isolated neutral Cr–Bi diatomic system, state: lowest found, ratio: interaction energy / unscreened nuclear repulsion energy | scalar-relativistic r2SCAN (remark: not checked against measurements) | screening function χ at an internuclear separation of 0.3 Å: 0.115 | screening function χ at an internuclear separation of 0.35 Å: 0.0890 | screening function χ at an internuclear separation of 0.4 Å: 0.0695 | screening function χ at an internuclear separation of 0.45 Å: 0.0554 | screening function χ at an internuclear separation of 0.5 Å: 0.0448 | screening function χ at an internuclear separation of 0.6 Å: 0.0295
isolated neutral Ni–W diatomic system, state: lowest found, ratio: interaction energy / unscreened nuclear repulsion energy | scalar-relativistic r2SCAN (remark: not checked against measurements; lacks spin-orbit coupling, which matters here) | screening function χ at an internuclear separation of 1 Å: 0.00453 | screening function χ at an internuclear separation of 1.1 Å: 0.00295 | screening function χ at an internuclear separation of 1.2 Å: 0.00190 | screening function χ at an internuclear separation of 1.3 Å: 0.00120 | screening function χ at an internuclear separation of 1.4 Å: 0.000729 | screening function χ at an internuclear separation of 1.5 Å: 0.000417
an isolated pair of neutral H and Ti atoms, lowest electronic state found, the interaction energy over the bare nuclei's repulsion | scalar-relativistic r2SCAN (remark: not checked against measurements; r2SCAN's free Ti atom has a configuration that isn't the lowest in CCSD(T)) | screening function χ at an internuclear separation of 1.4 Å: -0.00757
an isolated pair of neutral B and Nb atoms, lowest electronic state found, the interaction energy over the bare nuclei's repulsion | scalar-relativistic r2SCAN (remark: not checked against measurements) | screening function χ at an internuclear separation of 1.5 Å: -0.000152 | screening function χ at an internuclear separation of 1.6 Å: -0.000861
isolated neutral B–Bi diatomic system, state: lowest found, ratio: interaction energy / unscreened nuclear repulsion energy | scalar-relativistic r2SCAN (remark: not checked against measurements; lacks spin-orbit coupling, which matters here) | screening function χ at an internuclear separation of 0.8 Å: 0.0196 | screening function χ at an internuclear separation of 0.9 Å: 0.0138 | screening function χ at an internuclear separation of 1 Å: 0.00980 | screening function χ at an internuclear separation of 1.1 Å: 0.00692 | screening function χ at an internuclear separation of 1.2 Å: 0.00480 | screening function χ at an internuclear separation of 1.3 Å: 0.00322
an isolated pair of neutral P and Sn atoms, lowest electronic state found, the interaction energy over the bare nuclei's repulsion | scalar-relativistic r2SCAN (remark: not checked against measurements) | screening function χ at an internuclear separation of 2 Å: -0.000363 | screening function χ at an internuclear separation of 2.2 Å: -0.000551
isolated neutral Mg–Si diatomic system, state: lowest found, ratio: interaction energy / unscreened nuclear repulsion energy | scalar-relativistic r2SCAN (remark: not checked against measurements) | screening function χ at an internuclear separation of 0.1 Å: 0.513 | screening function χ at an internuclear separation of 0.125 Å: 0.450 | screening function χ at an internuclear separation of 0.15 Å: 0.399 | screening function χ at an internuclear separation of 0.2 Å: 0.315 | screening function χ at an internuclear separation of 0.25 Å: 0.248 | screening function χ at an internuclear separation of 0.3 Å: 0.198
isolated neutral V–Cs diatomic system, state: lowest found, ratio: interaction energy / unscreened nuclear repulsion energy | scalar-relativistic r2SCAN (remark: not checked against measurements) | screening function χ at an internuclear separation of 0.3 Å: 0.131 | screening function χ at an internuclear separation of 0.35 Å: 0.104 | screening function χ at an internuclear separation of 0.4 Å: 0.0836 | screening function χ at an internuclear separation of 0.45 Å: 0.0682 | screening function χ at an internuclear separation of 0.5 Å: 0.0552 | screening function χ at an internuclear separation of 0.6 Å: 0.0361